DFT results

Calculations on one HF molecule in organosilicate glass (SiCOH) with CH3/Si = 1 (Si22C22O33H66 model) (at one cell's lowest site, centred 2.32 Å from the nearest atom of the undisturbed glass, closest contacts H to O 1.62 Å and F to H 2.41 Å, at rest) with r2SCAN+rVV10 (remark: the glass is a bond-switching model) yield a net Bader charge on the molecule of -0.05 e, an intramolecular bond length of 0.960 Å, a maximum displacement d_max of any glass atom of 0.26 Å and a glass strain energy of 0.06 eV.

With r2SCAN+rVV10, we obtain for one NH3 molecule in normal-density SiO2 continuous random network generated by bond switching (transition state with closest guest–host pair H···O at 1.79 Å, in one cell's bottleneck, bounded by a ring of 7 Si plus 7 O and centred 1.94 Å from the nearest atom of the glass without the guest) (remark: the glass is a bond-switching model) a net Bader charge on the molecule of 0.05 e, a largest bond distance within the molecule of 1.026 Å, a maximum displacement d_max of any glass atom of 0.54 Å and a glass strain energy of 1.73 eV.

With r2SCAN+rVV10, we obtain for one Cl2 molecule in organosilicate glass (SiCOH) with one methyl group to three Si (modelled as Si30C10O55H30) (at one cell's bottleneck, in a ring of 13 Si and 13 O atoms, centred 1.66 Å from the nearest atom of the undisturbed glass, closest contact Cl to H 2.61 Å, at the transition state) (remark: the glass is a bond-switching model; a lower path may be missing) a net Bader charge on the molecule of 0.01 e, an intramolecular bond length of 1.973 Å, a maximum displacement d_max of any glass atom of 2.29 Å and a glass strain energy of 0.86 eV.

Calculations on one H2 molecule in H12Si108 model of a-Si:H with 10% H (at one cell's bottleneck, in a ring of 8 Si atoms, centred 1.19 Å from the nearest atom of the undisturbed glass, closest contact H to H 1.62 Å, at the transition state) with r2SCAN+rVV10 (remark: a learned potential made the glass; for the intact gas, which may also react with the glass) yield a net Bader charge on the molecule of -0.11 e, an intramolecular bond length of 0.759 Å, a maximum displacement d_max of any glass atom of 0.74 Å and a glass strain energy of 0.41 eV.

Calculations on one NO molecule in hydrogenated amorphous carbon (a-C:H) with 36% H (modelled as C96H54) (at one cell's bottleneck, centred 1.56 Å from the nearest atom of the undisturbed glass, closest contact N to H 1.91 Å, at the transition state) with r2SCAN+rVV10 (remark: the glass is a bond-switching model; the search can miss sites where the gas takes an electron or reacts; the gas reacts beyond the saddle) yield a net Bader charge on the molecule of -0.14 e, a retained fraction of the free molecule's spin moment, m/m_free of 0.94, an intramolecular bond length of 1.176 Å, a maximum displacement d_max of any glass atom of 0.73 Å and a glass strain energy of 0.63 eV.

Calculations on one HF molecule in amorphous Si44N62H26 (a model of SiN:H at 20 at.% H concentration) (energetically preferred site in one glass model, centered 2 Å from the nearest atom of the unperturbed network, closest approach H–N at 1.57 Å, guest at rest) with r2SCAN+rVV10 (remark: the glass is a bond-switching model; for the intact gas, which may also react with the glass) yield a net Bader charge on the molecule of -0.09 e, an intramolecular bond length of 0.999 Å, a maximum displacement d_max of any glass atom of 0.41 Å and a glass strain energy of 0.19 eV.

Calculations on one N2 molecule in sp²-bonded amorphous BN (at one cell's bottleneck, in a ring of 9 B and 9 N atoms, centred 2.13 Å from the nearest atom of the undisturbed glass, closest contact N to N 2.48 Å, at the transition state) with r2SCAN+rVV10 (remark: the glass is a bond-switching model; for the intact gas, which may also react with the glass) yield a net Bader charge on the molecule of -0.05 e, an intramolecular bond length of 1.111 Å, a maximum displacement d_max of any glass atom of 0.37 Å and a glass strain energy of 0.53 eV.

Calculations on one HCl molecule in amorphous organosilicate dielectric (SiCOH) with a CH2 bridge fraction of 0.25 (model composition Si32C16O48H32) (saddle point at a single cell's diffusion bottleneck, whose center is 2.03 Å from the closest atom of the guest-free glass, closest contact d(H–O) = 1.89 Å) with r2SCAN+rVV10 (remark: the glass is a bond-switching model; what the saddle joins is unconfirmed; the barrier is only a lower bound for its path) yield a net Bader charge on the molecule of -0.02 e, an intramolecular bond length of 1.294 Å, a maximum displacement d_max of any glass atom of 0.62 Å and a glass strain energy of 0.18 eV.

With r2SCAN+rVV10, we obtain for one CH4 molecule in a-SiCN:H with 39 at.% H (modeled as Si36N22C28H54) (bottleneck of one cell, centre to nearest atom in the undisturbed glass: 1.97 Å, closest contact: H–H 1.91 Å, transition state) (remark: the glass is a bond-switching model; one of the path's saddles is unconfirmed, so the barrier may be too low) a net Bader charge on the molecule of -0.01 e, a largest bond distance within the molecule of 1.092 Å, a maximum displacement d_max of any glass atom of 0.47 Å and a glass strain energy of 0.27 eV.

With r2SCAN+rVV10, we obtain for one CH4 molecule in hydrogenated amorphous silicon carbonitride (SiCN:H) with 21% H (modelled as Si46N32C26H28) (at one cell's lowest site, centred 1.74 Å from the nearest atom of the undisturbed glass, closest contact H to H 2.13 Å, at rest) (remark: the glass is a bond-switching model; bonds of the glass change; for the intact gas, which may also react with the glass; counted from a lower form of the glass) a net Bader charge on the molecule of -0.02 e, a largest bond distance within the molecule of 1.095 Å, a maximum displacement d_max of any glass atom of 3.23 Å and a glass strain energy of 0.01 eV.

With r2SCAN+rVV10, we obtain for one triplet O2 molecule in HfSiO4 (amorphous) (at one cell's bottleneck, in a ring of 2 Hf, 6 Si and 8 O atoms, centred 1.45 Å from the nearest atom of the undisturbed glass, closest contact O to O 2.42 Å, at the transition state) (remark: a learned potential made the glass; bonds of the glass change; the search can miss sites where the gas takes an electron or reacts) a net Bader charge on the molecule of -0.04 e, a retained fraction of the free molecule's spin moment, m/m_free of 0.98, an intramolecular bond length of 1.228 Å, a maximum displacement d_max of any glass atom of 1.23 Å, a glass strain energy of 0.50 eV and a residual network strain energy once the penetrant is removed of 0.26 eV.

With r2SCAN+rVV10, we obtain for one HF molecule in a-SiC:H (42 at.% H, Si40C44H60) (energetically preferred site in one glass model, centered 2.5 Å from the nearest atom of the unperturbed network, closest approach H–C at 1.87 Å, guest at rest) (remark: the glass is a bond-switching model) a net Bader charge on the molecule of -0.08 e, an intramolecular bond length of 0.959 Å, a maximum displacement d_max of any glass atom of 0.13 Å and a glass strain energy of 0.06 eV.

Calculations on one Cl2 molecule in BPSG oxide with atomic ratios B/Si = 3/14 and P/Si = 2/14 (simulation cell Si28B6P4O75) (migration saddle point at a single cell's bottleneck, within a ring of 11 Si, 2 B, 1 P and 14 O, nearest atom of the unperturbed glass 1.82 Å from the center, Cl–O the shortest contact at 2.68 Å) with r2SCAN+rVV10 (remark: the glass is a bond-switching model) yield a net Bader charge on the molecule of 0.01 e, an intramolecular bond length of 1.962 Å, a maximum displacement d_max of any glass atom of 1.01 Å and a glass strain energy of 0.78 eV.

Calculations on one CO molecule in carbon-doped oxide (SiCOH) with two CH3 for every three Si (amorphous Si27C18O45H54 model) (saddle point at a single cell's diffusion bottleneck, whose center is 1.91 Å from the closest atom of the guest-free glass, closest contact d(C–H) = 2.48 Å) with r2SCAN+rVV10 (remark: the glass is a bond-switching model; the top is approximate, as no saddle converged) yield a net Bader charge on the molecule of -0.01 e, an intramolecular bond length of 1.137 Å, a maximum displacement d_max of any glass atom of 1.35 Å and a glass strain energy of 0.14 eV.

Calculations on one Cl2 molecule in phosphosilicate glass with one P to eight Si (modelled as Si32P4O74) (at one cell's lowest site, centred 2.89 Å from the nearest atom of the undisturbed glass, closest contact Cl to O 3.06 Å, at rest) with r2SCAN+rVV10 (remark: the glass is a bond-switching model) yield a net Bader charge on the molecule of 0.01 e, an intramolecular bond length of 1.976 Å, a maximum displacement d_max of any glass atom of 0.16 Å and a glass strain energy of 0.05 eV.

With r2SCAN+rVV10, we obtain for one H2 molecule in F-doped silicon oxide (SiOF) with 7 at.% F (amorphous Si36F8O68 model) (transition state with closest guest–host pair H···O at 2.29 Å, in one cell's bottleneck, bounded by a ring of 11 Si plus 11 O and centred 2.19 Å from the nearest atom of the glass without the guest) (remark: the glass is a bond-switching model) a net Bader charge on the molecule of 0.01 e, an intramolecular bond length of 0.741 Å, a maximum displacement d_max of any glass atom of 0.37 Å and a glass strain energy of 0.10 eV.

With r2SCAN+rVV10, we obtain for one NO molecule in Si4O5N2 (amorphous) (energetically preferred site in one glass model, centered 2.79 Å from the nearest atom of the unperturbed network, closest approach N–O at 2.72 Å, guest at rest) (remark: a learned potential made the glass; the search can miss sites where the gas takes an electron or reacts; a structure isn't fully relaxed) a net Bader charge on the molecule of -0.03 e, a retained fraction of the free molecule's spin moment, m/m_free of 0.99, an intramolecular bond length of 1.168 Å, a maximum displacement d_max of any glass atom of 0.06 Å and a glass strain energy of 0.02 eV.

Calculations on one Cl2 molecule in amorphous SiOCN containing 11 atomic percent hydrogen (modeled as Si40O40N18C10H14) (energetically preferred site in one glass model, centered 3.14 Å from the nearest atom of the unperturbed network, closest approach Cl–H at 2.40 Å, guest at rest) with r2SCAN+rVV10 (remark: the glass is a bond-switching model; for the intact gas, which may also react with the glass) yield a net Bader charge on the molecule of -0.11 e, an intramolecular bond length of 2.051 Å, a maximum displacement d_max of any glass atom of 0.57 Å and a glass strain energy of 0.04 eV.

Calculations on one N2 molecule in HfO2 (amorphous) (energetically preferred site in one glass model, centered 2.47 Å from the nearest atom of the unperturbed network, closest approach N–O at 2.50 Å, guest at rest) with r2SCAN+rVV10 (remark: a learned potential made the glass; for the intact gas, which may also react with the glass) yield a net Bader charge on the molecule of -0.08 e, an intramolecular bond length of 1.113 Å, a maximum displacement d_max of any glass atom of 0.16 Å and a glass strain energy of 0.22 eV.

With r2SCAN+rVV10, we obtain for one H2O molecule in TiO2 (amorphous) (energetically preferred site in one glass model, centered 2.31 Å from the nearest atom of the unperturbed network, closest approach H–O at 1.58 Å, guest at rest) (remark: a learned potential made the glass; for the intact gas, which may also react with the glass) a net Bader charge on the molecule of 0.03 e, a largest bond distance within the molecule of 1.002 Å, a maximum displacement d_max of any glass atom of 0.27 Å and a glass strain energy of 0.71 eV.

With r2SCAN+rVV10, we obtain for one CO molecule in amorphous SiO2 with one OH group to six Si (modelled as Si36O75H6) (at one cell's bottleneck, centred 2.35 Å from the nearest atom of the undisturbed glass, closest contact C to O 2.55 Å, at the transition state) (remark: the glass is a bond-switching model; one of the path's saddles is unconfirmed, so the barrier may be too low) a net Bader charge on the molecule of -0.02 e, an intramolecular bond length of 1.137 Å, a maximum displacement d_max of any glass atom of 0.25 Å and a glass strain energy of 0.12 eV.

With r2SCAN+rVV10, we obtain for one CO molecule in amorphous SiBCN containing 8 atomic percent hydrogen (modeled as Si28B24N54C8H10) (energetically preferred site in one glass model, centered 2.75 Å from the nearest atom of the unperturbed network, closest approach C–Si at 2.05 Å, guest at rest) (remark: the glass is a bond-switching model; bonds of the glass change; for the intact gas, which may also react with the glass; counted from a lower form of the glass) a net Bader charge on the molecule of -0.14 e, an intramolecular bond length of 1.137 Å, a maximum displacement d_max of any glass atom of 0.71 Å and a glass strain energy of 0.44 eV.

With r2SCAN+rVV10, we obtain for one H2 molecule in InGaZnO4 (amorphous) (migration saddle point at a single cell's bottleneck, within a ring of 2 Ga, 1 In, 2 Zn and 5 O, nearest atom of the unperturbed glass 1.55 Å from the center, H–O the shortest contact at 1.86 Å) (remark: a learned potential made the glass; bonds of the glass change; for the intact gas, which may also react with the glass) a net Bader charge on the molecule of -0.02 e, an intramolecular bond length of 0.757 Å, a maximum displacement d_max of any glass atom of 0.76 Å and a glass strain energy of 0.75 eV.